DFT results

Q: What does HSE06@PBE give for the (1 0 0) surface of indium gallium phosphide In2GaP3 in #44 (6.1 Å film)?
A: The CBM depth below vacuum is 4.47 eV.

Q: What does PBE give for the (11-20) surface of CuGaPCl in #160 (7.7 Å film)?
A: The CBM depth below vacuum is 3.62 eV.

Q: What does PBEsol give for the (10-11) surface of PbSb2O6-type strontium metaantimonate (3.5 Å film)?
A: The CBM depth below vacuum is 4.54 eV.

Q: What does PBE0@PBE give for the (0 0 1) surface of pyrite-type CdSe2 (13.5 Å film)?
A: The CBM depth below vacuum is 3.77 eV.

Task: estimate the PBE0@PBE result for the (11-20) surface of CuPt-ordered Ga2PAs (3.9 Å film).
Answer: CBM depth below vacuum 3.12 eV

Task: estimate the PBE result for the (001) surface of galena (PbS) in Fm-3m (12.0 Å film).
Answer: CBM depth below vacuum 3.15 eV
As measured, PbS (Fm-3m) has an electron affinity of 4.6 eV (300 K).

Q: What does r2SCAN give for the (11-20) surface of CaGaGeH in #156 (6.2 Å film)?
A: The CBM depth below vacuum is 3.73 eV.

Task: estimate the r2SCAN result for the (1 0 0) surface of orthorhombic zinc silicon nitride (13.1 Å film).
Answer: CBM depth below vacuum 3.17 eV

Task: estimate the HSEsol result for the (0 1 0) surface of hafnium titanium selenide HfTiSe4 in #7 (19.4 Å film).
Answer: CBM depth below vacuum 5.33 eV

Q: What does PBE+D3 give for the (0 1 0) surface of Zn3S2Se in #9 (5.7 Å film)?
A: The CBM depth below vacuum is 3.59 eV.

Q: What does HSE06 give for the (1 1 0) surface of chalcopyrite copper aluminum telluride (4.2 Å film)?
A: The CBM depth below vacuum is 3.48 eV.

Task: estimate the HSE06@PBE result for the (0 1 0) surface of yttrium indium gallium nitride YIn2GaN4 in #8 (5.4 Å film).
Answer: CBM depth below vacuum 3.72 eV

Q: What does vdW-DF2 give for a two-dimensional (2D) nanosheet of r-boron nitride in #160 (1 layer)?
A: The CBM depth below vacuum is 1.35 eV.
Experiment gives BN (cubic, F-43m) an electron affinity of -0.3 eV.

Task: estimate the revTPSS result for the (1 1 0) surface of chalcopyrite silver indium telluride (9.1 Å film).
Answer: CBM depth below vacuum 4.00 eV

Q: What does PBE+D3 give for a sheet of Bi3SbTe6 (remark: doubtful)?
A: The CBM depth below vacuum is 4.42 eV.

Q: What does PBE0@PBE give for the (10-10) surface of yttrium trifluoride in #164 (10.2 Å film)?
A: The CBM depth below vacuum is 1.08 eV.

Task: estimate the PBE result for the (10-10) surface of Li3N in P6/mmm (18.8 Å film) (remark: doubtful: the cell may not be fully relaxed).
Answer: CBM depth below vacuum 1.81 eV

Q: What does PBE give for the (11-20) surface of RbBa2PCl2 in #187 (6.7 Å film)?
A: The CBM depth below vacuum is 2.04 eV.

Q: What does LDA give for the (110) surface of Cs2CaZnBr6 in Fm-3m (15.7 Å film)?
A: The CBM depth below vacuum is 4.18 eV.

Task: estimate the PBE0@PBE result for the (0 1 0) surface of indium aluminum gallium phosphide In2AlGaP4 in #8 (6.1 Å film).
Answer: CBM depth below vacuum 4.23 eV

Q: What does HSE06 give for the (1 1 0) surface of potassium sodium lithium telluride KNaLi2Te2 in #51 (7.0 Å film)?
A: The CBM depth below vacuum is 2.42 eV.

Task: estimate the PBEsol result for the (11-20) surface of vanadium mononitride in #186 (5.9 Å film).
Answer: CBM depth below vacuum 4.49 eV

Task: estimate the PBE result for the (100) surface of HfWO4 in P21 (9.8 Å film).
Answer: CBM depth below vacuum 4.12 eV

Q: What does PBE give for the (010) surface of SnGeTe2 in Cm (8.6 Å film)?
A: The CBM depth below vacuum is 4.04 eV.